DFT results

| compound | space group | functional | lowest Γ-point phonon frequency excluding acoustic modes (imaginary reported as negative) [cm^-1] |
|---|---|---|---|
| BiSb3Se6 | R3m | DFT (LDA) | 24.32 |